crystal & space group & system & theory & result \\
\hline
nickel monosilicide (NiSi) & No. 62 & He bound to the Ni vacancy, He coordinated by 6 Si and 4 Ni & DFT-r2SCAN & shortest He-Si distance 2.26 Å; shortest He-Ni distance 2.60 Å; distance of He from the nearest ideal Ni site (a vacated one) 0.27 Å \\
titanium disilicide (TiSi2) & No. 70 & He bound to the Ti vacancy, He coordinated by 10 Si and 4 Ti & DFT-r2SCAN & shortest He-Si distance 2.50 Å; shortest He-Ti distance 3.23 Å; distance of He from the nearest ideal Ti site (a vacated one) 0.00 Å \\